| Compound | Symmetry | System | Functional | Remark | Isotropic hyperfine parameter a(⁶⁹Ga) [MHz] | Axial hyperfine coupling constant b of ⁶⁹Ga (with A∥ = a + 2b) [MHz] |
|---|---|---|---|---|---|---|
| wurtzite GaN | P63mc | W on Ga's site, charge +1, spin 1, about C3v symmetry, nucleus: Ga with 4 N at 1.94 to 1.98 Å, 3.28 Å from the atom with the most spin, mean of 3 alike | r²SCAN on HSE06 geometries | the isotropic part lacks core polarization; in a test radical the isotropic part was over 25% off the all-electron value | 50.7 | 2.44 |